{"compound": "Ti₂PdAl₃", "space_group": "R-3m, No. 166", "method": "WC", "remark": "doubtful: it includes the strain energy of another functional's geometry", "ΔEf [eV atom⁻¹]": -0.55}
{"compound": "La₂YTi", "space_group": "Pmmm, No. 47", "method": "MS0", "ΔEf [eV atom⁻¹]": 0.21}